Computed values

* GeSe with an amorphous structure, reaction Ge-Ge + HCl → Ge-Cl + H-Ge of one molecule with one Ge-Ge bond, one 2.6 Å target bond screened for a low TS, attacked Ge coordinated by 3 Se and 1 Ge, leaving Ge coordinated by 2 Se and 1 Ge at 92° and 93° to the bond: r²SCAN+rVV10 (remark: not checked against measurements; a learned potential made the glass) energy of the molecule beside the bond before it reacts (relative to the free gas and the empty glass) 0.03 eV
* hydroxylated m-ZrO2(001) slab with 7.5 bridge-bonded OH per nm² of surface, adsorbed product of the step O-H* + AlCl3 → O-AlCl2* + HCl, adsorbate coverage of 0.93 per nm²: r²SCAN on r²SCAN+rVV10 geometries (remark: the product may have lower forms) shift of the vacuum level by the adsorbate (relative to the adsorbate-free surface) 0.91 eV
* luzonite Ga0.75Al0.25As, antimony substitutional on aluminum (SbAl), atomically ordered alloy: DD-RSH-CAM emission width at 300 K (hole capture at charge +1) 0.25 eV
* parallel AbC BcA-stacked bilayer CaBr2 (CdI2-type), stacking written from the bottom layer up, anion sites capitalized: HSE06 on r²SCAN+rVV10 geometries (remark: not checked against measurements) valence band maximum relative to the vacuum above (at 0.20 of the way from Γ to K) -8.276 eV, share of the valence band maximum on layer 1 from the bottom 50 %, share of the valence band maximum on layer 2 from the bottom 50 %, conduction band minimum relative to the vacuum above (at M) -2.182 eV, share of the conduction band minimum on layer 1 from the bottom 50 %, share of the conduction band minimum on layer 2 from the bottom 50 %
* titanium dioxide (I4_1/amd, No. 141), cleavage along the (110) plane, anatase structure, cut between atomic planes 1.34 Å apart, with Ti and O outermost on both sides: r²SCAN+rVV10 on r²SCAN geometries (remark: not checked against measurements) rigid work of separation (both faces together, unrelaxed) 5.17 J/m², peak traction (in rigid separation, estimated at r2SCAN's peak opening) 34.8 GPa
* Si-substituted GaAlAs2 (P-4m2, 3.12% of Al atoms replaced, dopant density 3.4×10²⁰ cm⁻³), ordered alloy, neutral dopants in a periodic supercell, undoped r2SCAN lattice parameters, without SOC: r²SCAN (remark: not checked against measurements) band velocity relative to the undoped band's (corrected for the array's band folding, at the Fermi surface) 0.99, spectral weight kept by the unfolded band (at the Fermi surface) 94 %, share of the band on Si (at the Fermi surface) 2.3 %, share of the band on the replaced atom before doping (at the Fermi surface) 0.3 %
* monoclinic hafnia (P2_1/c, No. 14), niobium-strontium pair (NbHf–SrHf), charge -2, spin 1/2, about C1 symmetry, nucleus: Nb with 7 O at 1.93 to 2.32 Å, part of the defect and with the most spin: r²SCAN on HSE06 geometries (remark: transition-metal guests' couplings missed their lab check; the orbital term is left out, and may be large; in a test radical the isotropic part was over 25% off the all-electron value) axial ⁹³Nb hyperfine coupling b (A∥ = a + 2b) -89.7 MHz
* the aqueous cleavage of the Si-O bond of Si(NH2)2(OH)-OSiH3 (a cluster model of silicon oxynitride) by HF with H3PO4, 3 further explicit waters, etchant at 1 mol/L, its parts already together, associative path: ωB97M-V/SMD//B3LYP-D4 (remark: this method missed its lab check; probably overstates the barrier, as another protonated group would leave first) Gibbs energy barrier at 25 °C (largest rise from the reactants or any minimum reached first, even off the path) 62.1 kJ/mol, log10 of the Eyring rate per bond in s⁻¹ (25 °C, 1 mol/L of preassociated etchant) 1.9
* protolytic elimination of HBr from Ta(OH)Br4 + H2O to form Ta(OH)2Br3 in the gas phase: transition-state theory with Eckart tunneling on PBE0-D3(BJ)//ωB97X-D3(BJ) (remark: the same calculation in ωB97M-V missed its lab check on rates) log10 of the rate constant in cm³ molecule⁻¹ s⁻¹ (100 °C, high-pressure limit) -14.6, log10 of the rate constant in cm³ molecule⁻¹ s⁻¹ (200 °C, high-pressure limit) -14.4, log10 of the rate constant in cm³ molecule⁻¹ s⁻¹ (300 °C, high-pressure limit) -14.2, log10 of the rate constant in cm³ molecule⁻¹ s⁻¹ (400 °C, high-pressure limit) -14.1
* Si–N bond-breaking reaction between NH3 and SiF3-NHSiH3 (silicon nitride in the cluster approximation) under aqueous conditions, 3 added explicit waters, c(etchant) = 1 mol/L, along the associative path: DLPNO-CCSD(T)/CBS//B3LYP-D4 plus ωB97M-V/SMD solvation (remark: this method missed its lab check; the change with temperature is unreliable; ωB97M-V's Si-N barriers are far below those from measured etch rates) log10 of the Eyring rate per bond in s⁻¹ (80 °C, 1 mol/L of etchant) 5.7
* amorphous In-Ga-Zn oxide (In:Ga:Zn = 4:1:1), 48 In atoms, defect-free, quenched sample 6: r²SCAN (remark: such values missed their lab check, which had only other elements; a learned potential made the glass) mean size of the quadrupole coupling C_Q of ¹¹⁵In (over all) 213 MHz, mean size of the quadrupole coupling C_Q of ¹¹⁵In (over the 18 bonded to 5 O) 254 MHz, mean size of the quadrupole coupling C_Q of ¹¹⁵In (over the 27 bonded to 6 O) 183 MHz
* gaseous MoO2H(iPr-amd)⁻, doublet, anion of: (N,N'-diisopropylacetamidinato)hydridodioxomolybdenum: ωB97X-D3(BJ) smallest H-Mo-O angle 105 degrees, largest H-Mo-O angle 106 degrees, N-Mo-N angle 57 degrees, smallest N-Mo-O angle 90 degrees, largest N-Mo-O angle 145 degrees, O-Mo-O angle 115 degrees
* Ge dangling bond backed by Ge_2O, with added SH, in the interface region of HfO2 on a Ge(001) substrate, d = 0.3 Å into Ge, interface 2: lower Ge(001)/HfO2: HSE (remark: one site in one model; the site was built around H, so may be tight; a lower structure may be missing; a nearby site is lower; a lower state of another sort isn't counted; not checked against measurements) binding energy (positive if bound) relative to a free SH radical (charge 0 before and after) 1.46 eV, binding energy (positive if bound) relative to a free SH radical (Fermi level at mid-gap of Ge) 1.15 eV, binding energy (positive if bound) relative to a free SH radical (Fermi level at the CBM of Ge) 0.82 eV
* intermediate in the aqueous oxidation of the Si-Si bond of SiH(SiH3)(OH)-SiH3 (a cluster model of silicon) by H2O2 with F⁻, 3 further explicit waters, etchant at 1 mol/L, its parts already together, multistep oxidation; at this point: adduct: B3LYP-D4/C-PCM Si-Si distance (bond to the leaving group) 2.363 Å
* bixbyite In2O3 (Ia-3), Hf on In's site next to interstitial O, charge 0, spin 1/2, on the In site with 6 O at a mean 2.19 Å, about C1 symmetry, nucleus: O with 3 In at 2.11 to 2.23 Å and 1 Hf at 2.16 Å, 2.49 Å from the atom with the most spin: HSE (remark: this charge is never the stable one) principal ¹⁷O hyperfine value (smallest in size) -2.45 MHz, principal ¹⁷O hyperfine value (middle in size) -2.70 MHz, principal ¹⁷O hyperfine value (largest in size) -15.5 MHz, core-polarization part of the isotropic ¹⁷O hyperfine coupling 3.38 MHz
* low-density amorphous structure of InGaZnO4 at 4.75 grams per cubic centimetre, O atom (bonded to 1 In, 1 Ga and 1 Zn; to 1 In, 1 Ga and 2 Zn without the defect; 2.70 Å from the defect) at interstitial H (charge +1; as a hydroxyl; nearest metals Ga at 2.4 Å, Zn at 2.6 Å, In at 2.7 Å, Ga at 3.2 Å and Zn at 3.3 Å): r²SCAN (remark: not checked against measurements; a learned potential made the glass; includes a lasting rearrangement of the glass; without the cell's charged background, about 0.2 eV higher per unit of positive charge; with the core hole its sign may differ) initial-state O 1s binding-energy shift (relative to its element's mean in the defect-free film) 0.07 eV, initial-state O 1s binding-energy shift (relative to the same atom without the defect) 0.40 eV
* the second transition state in the aqueous oxidation of the Si-C bond of Si(OH)2F-CH3 (a cluster model of a low-k organosilicate) by peracetic acid, 3 further explicit waters, etchant at 1 mol/L, multistep oxidation; at this point: C-O forms, Si-C breaks and O-O breaks: B3LYP-D4/C-PCM Si-C distance (bond to the leaving group) 2.004 Å, magnitude of the imaginary frequency 541 cm-1
* a single W adatom on two layers of pseudomorphic Cu on Ir(111): GGA-PBEsol (remark: not checked against measurements; the adatom is metastable, as it's lower once it enters or rearranges the surface; it may sink or react before it hops; it's partly embedded in the top layer; functionals disagree on its spin; the added element's arrangement is assumed) hopping diffusion barrier in the easiest direction 0.688 eV, barrier for exchange with a surface atom 0.090 eV
* HCl* to Cl* + H* step over Si-terminated Mo3Si(110) pre-covered by N at 11.8 per nm², 1.35 nm² surface supercell: r²SCAN+rVV10//rev-vdW-DF2 (remark: not checked against measurements; the surface itself rearranges; the layer rearranges into a lower form than its reference; an adsorbed state may be short-lived; the layer rearranges into a higher form than its reference, and a lower one may exist; the layer has a lower arrangement that the search missed; may include a further rebuilding of the surface) reaction energy (each species adsorbed separately) -3.19 eV
* the reaction Ni(iPr-dad)2(g) + Al(CH3CH(CH2)CH3)3(g) → NiAl(s) + 2 iPr-dad(g) + 3 CH3C(CH2)CH3(g) + 3/2 H2(g), iPr-dad: 1,4-diisopropyl-1,4-diazabutadiene: ωB97M-V with measured sublimation enthalpies and rev-vdW-DF2's formation energy of the solid (remark: this method missed its lab check) reaction enthalpy at 298 K 0.91 eV
* argutite (germania), gallium-vacancy pair (GaGe–VO), ground-state configuration in each charge state: HSE (remark: not checked against measurements) relaxation volume (charge -1, Fermi level at the valence band top) 4.1 Å³, relaxation volume (charge -1, Fermi level at the conduction band bottom) -4.4 Å³, slope of the formation energy with tensile biaxial strain in the (001) plane (charge -1, Fermi level at the valence band top) -147 meV/%, slope of the formation energy with tensile strain under uniaxial stress along [100] (charge -1, Fermi level at the valence band top) -40 meV/%
* amorphous multicomponent oxide with In, Ga and Zn cations in a mole ratio of 2:3:1, O atom (bonded to 1 In and 2 Ga; 2.71 Å from the defect) at an O vacancy (charge +2; the missing O was bonded to 1 In, 2 Ga and 1 Zn; nearest metals In at 2.0 Å, Ga at 2.0 Å, Zn at 2.2 Å, Ga at 2.4 Å and Ga at 3.4 Å): LAK on r²SCAN geometries (remark: such values missed their lab check; a learned potential made the glass; includes a lasting rearrangement of the glass) quadrupole coupling C_Q of ¹⁷O 4.59 MHz
* PZO (Pbam, No. 55), sulfur substitutional on oxygen (SO), 4f position with 2 nearest-neighbour Zr atoms (mean distance 2.05 Å), μ set by the pure elements: rev-vdW-DF2 with HSE06 band edges (remark: a lower state may be missing; not checked against measurements) formation energy with Fermi level in mid gap 3.18 eV, most stable charge with Fermi level in mid gap 0.00 e
* TiAlN2 (I4_1/amd, No. 141), Cl_i diffusion, in its equilibrium configuration Cl kicks out a host N atom and occupies its site: RPBE on rescaled r²SCAN geometries (remark: not checked against measurements; the small cell strains the interstitial, raising its energy; the small cell strains the saddle, raising its energy; a lower path may have been missed) migration barrier for diffusion in three dimensions (without zero-point energy) 3.54 eV, migration barrier for diffusion in three dimensions (with zero-point energy from r2SCAN) 3.53 eV